DFT results

Task: estimate the r2SCAN meta-GGA result for the Ni6In2N(111) surface (#225) (13.0 Å thick film).
Answer: specific surface energy 1.3 J/m^2